Computed values

amorphous InGaZnO4 quenched at 270 K/ps, Zn atom (with a share of the trapped electrons; neighbours O at 1.93, 1.95 and 2.01 Å; nearest metal Zn at 2.62 Å; 4.1 Å from the defect) at interstitial H (charge -1; as a hydroxyl; nearest metals Zn at 2.5 Å, Ga at 2.6 Å, Zn at 2.6 Å, Ga at 2.8 Å and In at 2.8 Å) by DFT (r2SCAN) (remark: such values missed their lab check; a learned potential made the glass; it may ionize in a larger cell; metals trap two of the electrons, and in HSE06 such forms are almost never as stable as charge +1) => quadrupole coupling C_Q of ⁶⁷Zn 21.1 MHz, field-gradient asymmetry η 0.27